hexagonal molybdenum(IV) telluride
functional: strained cells' stresses (r²SCAN+rVV10)
longitudinal elastic stiffness given to AMSET: 79 GPa

(10-14)-oriented Ga2MgN2 surface (R-3m, #166)
functional: DFT (r2SCAN)
ionization potential (IP): 4.04 eV

Ti2Zr6Pb16Ba9O25Se2S14 (Fmm2, #42), gap: HSE06
functional: r²SCAN with the gap of HSE06, with independent particles
layer thickness d (OD = 3, λ = 193 nm): 85 nm
film refractive index at 193 nm: 1.54
thin-film extinction coefficient (k) at λ = 193 nm: 1.27

MgCu2O4 (I4_1/amd, #141)
functional: r²SCAN+U
density: 4.57 g/cm3
energy above the lowest-energy combination of other phases: 102 meV atom⁻¹

KNbO3 (Amm2)
functional: hybrid DFT (HSE06)
calculated VBM–CBM gap: 3.42 eV

ZnGe5As2 (P-4m2, #115)
functional: hybrid DFT (HSE06)
calculated VBM–CBM gap: 0.10 eV

(01-12)-oriented Sn3Te2Se surface (P3m1, #156)
functional: r²SCAN+rVV10
surface energy per unit area: 0.33 J/m^2

Ti6Sc2Li5C3 (R-3m, #166)
functional: DFT (r2SCAN)
formation enthalpy: -0.38 eV/atom

InScSrO4 (Pmc2_1, #26)
functional: DFT (r2SCAN)
total (electronic + ionic) dielectric constant used for polaron modeling: 16.2
v_sat (textbook estimate): 1.32 10⁵ m/s

AuCs3Si4 (Pmmn, #59)
functional: DFT (r2SCAN)
total magnetic moment per atom: 0.00 μB per atom

Zn4CoS5 (I-4), temperature: 300
functional: Boltzmann equation in r²SCAN
remark: without scattering by spins
orientationally averaged κ_lat at 300 K from r2SCAN: 36.0 W/m-K
lattice thermal conductivity along the least conductive direction at 300 K (BTE, r2SCAN): 34.78 W/m-K
max-to-min anisotropy ratio of the phonon thermal conductivity at 300 K from r²SCAN BTE calculations: 1.05

(111)-oriented Si2CN4 surface (Aea2, #41)
functional: r²SCAN+rVV10
remark: may be polar
surface energy per unit area: 1.82 J/m^2

CaY6O6N2 (Fm-3m)
functional: r²SCAN, from the optical spectrum
plasma frequency of the Drude term: 4.34 eV

Pt2Pd2Ni4Zn3CdO16 (Pmm2, #25)
functional: Boltzmann equation in r²SCAN+U
remark: without scattering by spins
κL,max/κL,min at 300 K from the r²SCAN+U phonon BTE: 1.62
lattice thermal conductivity along the least conductive direction at 300 K (BTE, r2SCAN+U): 12.12 W/m-K
κl,avg (300 K, phonon BTE, r2SCAN+U): 14.77 W/m-K
average lattice thermal conductivity at 300 K for a grain size of 50 nm (r2SCAN+U): 4.9 W/m-K

Cs2TiO3 (Cmce)
functional: r²SCAN+U
highest Γ-point phonon frequency without LO–TO splitting: 832 cm-1
fraction of the total IR intensity in the strongest line: 30 %
integrated intensity of the strongest infrared band: 1125 km/mol per formula unit
total IR intensity per unit volume: 27.38 km/mol per Å³

Hf5Sc2N8 (I4/mmm, #139)
functional: DFT (r2SCAN)
reflectance difference between polarizations at 633 nm: 2 points
imaginary part of the interband dielectric function averaged over 800–2500 nm: 1.1
average C_abs/V of a small sphere in water (λ = 700–1350 nm): 30.1 μm² per μm³
average C_abs/V of a small sphere in water (λ = 400–700 nm): 7.2 μm² per μm³

CdBaSiO4 (Ama2, #40)
functional: DFT (r2SCAN)
shear modulus G: 31 GPa
tensile modulus: 81 GPa

Al4Ba4Si3As (P-6m2, #187)
functional: r²SCAN+rVV10
formation enthalpy: -0.55 eV/atom

AlNOF4 (Pbcm, #57)
functional: the Bethe-Salpeter equation for an X-ray absorption spectrum (on r²SCAN's bands)
σ_abs at the first O K-edge XAS peak (BSE): 9.01 Mb

(010)-oriented Nb2ZrC3 surface (Immm, #71)
functional: DFT (r2SCAN)
surface energy per unit area: 1.60 J/m^2

barium monoferrite (Cmc2_1, #36)
functional: r²SCAN+U
shear modulus G: 32 GPa
tensile modulus: 85 GPa

TiNaO2 (Pmmn, #59)
functional: DFT (r2SCAN)
cell volume per atom: 10.6 A^3/atom

ZrScS2 (P6_3/mmc, #194)
functional: DFT (PBEsol)
shear modulus G: 61 GPa
tensile modulus: 159 GPa

SnGe2Te3 (P3m1, #156)
functional: HSEsol
cell volume per atom: 28.0 A^3/atom

ZnHgSe2 (Pna2_1, #33)
functional: hybrid DFT (HSE06)
calculated VBM–CBM gap: 1.01 eV

Ti2MgSc2LiB12 (P6mm, #183)
functional: DFT (r2SCAN)
total magnetic moment per atom: 0.00 μB per atom

VSbO3 (Pnma, #62)
functional: HSE06, on the structure from r²SCAN+U
electronic contribution to the dielectric constant: 6.35

Re8RuOs (Amm2)
functional: DFT (r2SCAN)
density: 20.40 g/cm3
energy above the lowest-energy combination of other phases: 12 meV atom⁻¹
cohesive energy Ec: 7.51 eV/atom
DOS at EF: 0.78 per eV per atom

NiB4O7 (Ama2, #40)
functional: r²SCAN+U
phonon mean free path at 50% cumulative lattice thermal conductivity at 300 K (BTE, r2SCAN+U): 114.4 nm
four-phonon scattering fraction for heat-carrying modes at 300 K from the Boltzmann transport equation with r2SCAN+U: 3.9 %

ruthenium tetraoxide (C2/c, #15)
functional: hybrid DFT (HSE06)
calculated minimum direct band gap: 3.57 eV

Rh5Ga3O12 (R3, #146)
functional: hybrid DFT (HSE06)
calculated minimum direct band gap: 3.17 eV

Hf19N18 (R-3, #148)
functional: DFT (r2SCAN)
cell volume per atom: 11.9 A^3/atom